Computed values

We ran r2SCAN+rVV10 on rescaled rev-vdW-DF2 geometries on Cu(110) with one Cu atom 1.2 Å below the surface replaced by Mn (remark: the same calculation in rev-vdW-DF2 missed its lab check on pure metals) and found that its substitution energy relative to an isolated Mn atom and bulk Cu is -3.39 eV and its energy of segregation from the corresponding site 3.7 Å deep to this site (negative if favorable) is -0.10 eV. We ran r2SCAN+rVV10 on rescaled rev-vdW-DF2 geometries on Si_Ru in the outermost atomic layer of Ru(0001) (remark: the same calculation in rev-vdW-DF2 missed its lab check on pure metals) and found that its E$_{sub}$ (Si replacing Ru, solid Si and Ru as references) is -1.71 eV and its energy of segregation from the corresponding site 4.2 Å deep to this site (negative if favorable) is -1.36 eV. We ran BEEF-vdW on rescaled rev-vdW-DF2 geometries on Mo(110) with one Mo atom 2.1 Å below the surface replaced by S (remark: the same calculation in rev-vdW-DF2 missed its lab check on pure metals) and found that its formation energy of substitutional S on the Mo site relative to H$_{2}$S(g) − H$_{2}$(g) and Mo(s) is 1.46 eV and its energy of segregation from the corresponding site 4.4 Å deep to this site (negative if favorable) is 0.15 eV. When F in place of one Mo atom 4.6 Å below the Mo/Si-terminated tetragonal MoSi2(110) surface (F relaxes off the site) is calculated with rev-vdW-DF2 (remark: this method missed its lab check on pure metals), the formation energy of substitutional F on the Mo site relative to HF(g) − 1/2 H$_{2}$(g) and Mo(s) is 4.28 eV. We ran RPBE on rescaled rev-vdW-DF2 geometries on Cl_Ni in FM Ni(100) (site depth 3.4 Å) (remark: the same calculation in rev-vdW-DF2 missed its lab check on pure metals) and found that its substitution energy with Cl referenced to HCl(g) − ½ H$_{2}$(g) and Ni to ferromagnetic bulk Ni is 3.41 eV and its energy of segregation from the corresponding site 5.2 Å deep to this site (negative if favorable) is 0.00 eV. When F_Ti in TiSi$_{2}$(111) (C54 phase, Si-terminated, site depth 1.8 Å) (fluorine atom shifts off its nominal site on relaxing, crystal axes a < b < c) is calculated with BEEF-vdW on rescaled rev-vdW-DF2 geometries (remark: the same calculation in rev-vdW-DF2 missed its lab check on pure metals; the clean surface is partly reconstructed; metastable, as the impurity lies lower away from the site), the formation energy of substitutional F on the Ti site relative to HF(g) − 1/2 H$_{2}$(g) and Ti(s) is 2.82 eV and the energy of segregation from the corresponding site 4.7 Å deep to this site (negative if favorable) is -1.78 eV. When I in place of one Ir atom 3.5 Å below the Si-terminated IrSi(011) surface (axes b < a < c) is calculated with r2SCAN+rVV10 on rescaled rev-vdW-DF2 geometries (remark: the same calculation in rev-vdW-DF2 missed its lab check on pure metals; a whole plane shifted sideways, so it may depend on the slab's size; metastable, as a structure with a displaced host atom lies lower), the formation energy of substitutional I on the Ir site relative to HI(g) − 1/2 H$_{2}$(g) and Ir(s) is 4.99 eV. When W(100) with one W atom 4.6 Å below the surface replaced by Ru is calculated with rev-vdW-DF2 (remark: this method missed its lab check on pure metals), the E$_{sub}$ (Ru replacing W, solid Ru and W as references) is 0.56 eV. We ran BEEF-vdW on rescaled rev-vdW-DF2 geometries on Mo in place of one Si atom in the top plane of the Si-terminated TaSi2(10-12) surface (Mo relaxes off the site) (remark: the same calculation in rev-vdW-DF2 missed its lab check on pure metals) and found that its E$_{sub}$ (Mo replacing Si, solid Mo and Si as references) is 2.29 eV and its energy of segregation from the corresponding site 4.2 Å deep to this site (negative if favorable) is 0.18 eV. We ran r2SCAN+rVV10 on rescaled rev-vdW-DF2 geometries on a single Ta-for-Ni substitution 4.2 Å under the mixed Al–Ni termination of NiAl(110) (remark: the same calculation in rev-vdW-DF2 missed its lab check on pure metals) and found that its substitution energy of Ta for Ni relative to solid Ta and ferromagnetic bulk Ni is 2.82 eV. When Al-terminated γ-TiAl(110) with one Ti atom replaced by In at a depth of 1.3 Å (4-atom cell indexing) is calculated with RPBE on rescaled rev-vdW-DF2 geometries (remark: the same calculation in rev-vdW-DF2 missed its lab check on pure metals), the substitution energy of In for Ti (In referenced to gas-phase InH$_{3}$ minus 3/2 H$_{2}$, Ti to solid Ti) is -1.37 eV and the energy of segregation from the corresponding site 4.2 Å deep to this site (negative if favorable) is -0.66 eV. When In in place of one Al atom in the top plane of the Al/Co-terminated CoAl(110) surface is calculated with RPBE on rescaled rev-vdW-DF2 geometries (remark: the same calculation in rev-vdW-DF2 missed its lab check on pure metals), the substitution energy of In for Al (In referenced to gas-phase InH$_{3}$ minus 3/2 H$_{2}$, Al to solid Al) is -1.21 eV and the energy of segregation from the corresponding site 4.1 Å deep to this site (negative if favorable) is -1.72 eV. We ran RPBE on rescaled rev-vdW-DF2 geometries on N_Si in NiSi$_{2}$(111) (Si-terminated, top-plane site) (structural relaxation displaces nitrogen from the site) (remark: the same calculation in rev-vdW-DF2 missed its lab check on pure metals) and found that its substitution energy of N for Si (N referenced to gas-phase NH$_{3}$ minus 3/2 H$_{2}$, Si to solid Si) is 3.02 eV and its energy of segregation from the corresponding site 4.6 Å deep to this site (negative if favorable) is -0.27 eV. We ran BEEF-vdW on rescaled rev-vdW-DF2 geometries on Zn in place of one Ta atom 2.2 Å below the Ta(110) surface (remark: the same calculation in rev-vdW-DF2 missed its lab check on pure metals) and found that its E$_{sub}$ (Zn replacing Ta, solid Zn and Ta as references) is 0.75 eV and its energy of segregation from the corresponding site 4.6 Å deep to this site (negative if favorable) is 0.30 eV. We ran RPBE on rescaled rev-vdW-DF2 geometries on Ru in place of one W atom 3.1 Å below the Si-terminated tetragonal WSi2(112) surface (remark: the same calculation in rev-vdW-DF2 missed its lab check on pure metals) and found that its E$_{sub}$ (Ru replacing W, solid Ru and W as references) is -0.55 eV and its energy of segregation from the corresponding site 5.1 Å deep to this site (negative if favorable) is -0.17 eV. We ran RPBE on rescaled rev-vdW-DF2 geometries on Ir(100) with one Ir atom 3.8 Å below the surface replaced by S (remark: the same calculation in rev-vdW-DF2 missed its lab check on pure metals; the real surface reconstructs, unlike this one) and found that its formation energy of substitutional S on the Ir site relative to H$_{2}$S(g) − H$_{2}$(g) and Ir(s) is 2.96 eV. When F in place of one Si atom 0.7 Å below the Si/Ti-terminated TiSi(210) surface (axes b < c < a, F relaxes off the site) is calculated with rev-vdW-DF2 (remark: this method missed its lab check on pure metals), the formation energy of substitutional F on the Si site relative to HF(g) − 1/2 H$_{2}$(g) and Si(s) is 0.42 eV and the energy of segregation from the corresponding site 5.0 Å deep to this site (negative if favorable) is -0.99 eV. We ran BEEF-vdW on rescaled rev-vdW-DF2 geometries on Ti in place of one Si atom 2.5 Å below the Ni/Si-terminated NiSi(111) surface (axes b < a < c) (remark: the same calculation in rev-vdW-DF2 missed its lab check on pure metals) and found that its E$_{sub}$ (Ti replacing Si, solid Ti and Si as references) is 0.22 eV and its energy of segregation from the corresponding site 4.9 Å deep to this site (negative if favorable) is -0.25 eV. We ran RPBE on rescaled rev-vdW-DF2 geometries on Ga substituting for one Si atom in the top layer of the Co/Si-terminated CoSi(100) surface (remark: the same calculation in rev-vdW-DF2 missed its lab check on pure metals; the clean slab may be magnetic) and found that its substitution energy of Ga for Si (Ga referenced to gas-phase GaH$_{3}$ minus 3/2 H$_{2}$, Si to solid Si) is -0.83 eV. We ran RPBE on rescaled rev-vdW-DF2 geometries on substitutional Pt on the Ni site 0.7 Å below the Ni-terminated δ-Ni$_{2}$Si(100) surface (b < a < c setting) (remark: the same calculation in rev-vdW-DF2 missed its lab check on pure metals; the clean slab may be magnetic) and found that its substitution energy of Pt for Ni relative to solid Pt and ferromagnetic bulk Ni is -0.52 eV. When a single Ni-for-Rh substitution 4.3 Å under the mixed Al–Rh termination of RhAl(110) is calculated with r2SCAN+rVV10 on rescaled rev-vdW-DF2 geometries (remark: the same calculation in rev-vdW-DF2 missed its lab check on pure metals), the substitutional incorporation energy of Ni from its ferromagnetic elemental solid, with the displaced Rh placed in solid Rh is 1.24 eV. When Ni in place of one Co atom in the top plane of the ferromagnetic Co(0001) surface is calculated with BEEF-vdW on rescaled rev-vdW-DF2 geometries (remark: the same calculation in rev-vdW-DF2 missed its lab check on pure metals), the substitution energy (Ni taken from ferromagnetic solid Ni, Co returned to ferromagnetic solid Co) is -0.13 eV and the energy of segregation from the corresponding site 4.0 Å deep to this site (negative if favorable) is -0.10 eV. When C in place of one Al atom 2.5 Å below the Al/Sc-terminated Al3Sc(111) surface (C relaxes off the site) is calculated with rev-vdW-DF2 (remark: this method missed its lab check on pure metals), the substitution energy of C for Al (C referenced to gas-phase CH$_{4}$ minus 2 H$_{2}$, Al to solid Al) is 3.03 eV and the energy of segregation from the corresponding site 4.9 Å deep to this site (negative if favorable) is -0.19 eV. When Ti substituting for one Si atom at a depth of 4.1 Å in Si-terminated NbSi$_{2}$(10$\bar{1}$2) is calculated with RPBE on rescaled rev-vdW-DF2 geometries (remark: the same calculation in rev-vdW-DF2 missed its lab check on pure metals), the E$_{sub}$ (Ti replacing Si, solid Ti and Si as references) is 0.99 eV. We ran RPBE on rescaled rev-vdW-DF2 geometries on In_Rh in the outermost atomic layer of Rh(100) (remark: the same calculation in rev-vdW-DF2 missed its lab check on pure metals) and found that its substitution energy of In for Rh (In referenced to gas-phase InH$_{3}$ minus 3/2 H$_{2}$, Rh to solid Rh) is -3.26 eV and its energy of segregation from the corresponding site 3.7 Å deep to this site (negative if favorable) is -1.40 eV. When F in place of one Ru atom in the top plane of the Al/Ru-terminated RuAl(110) surface (F relaxes off the site) is calculated with rev-vdW-DF2 (remark: this method missed its lab check on pure metals), the formation energy of substitutional F on the Ru site relative to HF(g) − 1/2 H$_{2}$(g) and Ru(s) is -0.92 eV and the energy of segregation from the corresponding site 4.2 Å deep to this site (negative if favorable) is -3.25 eV. When As substituting for one Si atom at a depth of 1.5 Å in Si-terminated CoSi$_{2}$(111) is calculated with BEEF-vdW on rescaled rev-vdW-DF2 geometries (remark: the same calculation in rev-vdW-DF2 missed its lab check on pure metals; the thin clean slab is slightly more stable with its upper planes slid), the substitution energy of As for Si (As referenced to gas-phase AsH$_{3}$ minus 3/2 H$_{2}$, Si to solid Si) is 0.07 eV and the energy of segregation from the corresponding site 6.1 Å deep to this site (negative if favorable) is -0.04 eV. We ran RPBE on r2SCAN geometries on substitutional palladium on an tantalum site in a-Ru$_{50}$Ta$_{50}$ (averaged over sites) (remark: not checked against measurements; a learned potential made the glass; only 2 sites gave a value) and found that its substitutional energy with respect to bulk palladium and bulk tantalum is 0.19 eV. When substitutional gallium on an tantalum site in a-TaN (averaged over sites) is calculated with RPBE on r2SCAN geometries (remark: not checked against measurements; a learned potential made the glass), the substitutional energy with respect to bulk gallium and bulk tantalum is 1.88 eV. We ran DFT (r2SCAN) on substitutional silicon on an tantalum site in a-Ta$_{4}$N (averaged over sites) (remark: not checked against measurements; a learned potential made the glass) and found that its substitutional energy with respect to bulk silicon and bulk tantalum is 0.13 eV. We ran PBEsol on r2SCAN geometries on substitutional ruthenium on an tantalum site in a-Ta$_{39}$Al$_{14}$N$_{47}$ (averaged over sites) (remark: not checked against measurements; a learned potential made the glass) and found that its substitutional energy with respect to bulk ruthenium and bulk tantalum is 1.97 eV. We ran PBEsol on r2SCAN geometries on substitutional copper on an tungsten site in a-Ru$_{46}$W$_{28}$N$_{26}$ (averaged over sites) (remark: not checked against measurements; a learned potential made the glass; only 2 sites gave a value) and found that its substitutional energy with respect to bulk copper and bulk tungsten is 1.52 eV.